DFT results

crystal  system  method  remark  (+4/0) charge transition level above the VBM of monolayer WS2 [eV]
S at the O site near the interface of a-HfO2 on ML WS2  distance to interface 1 = 3.0 Å, in a-HfO2, Hf coordination number 3  r²SCAN+rVV10  one site in one model; includes a wider rearrangement of the stack; not converged with the cell's size; the same calculation in HSE06 missed its lab check  0.62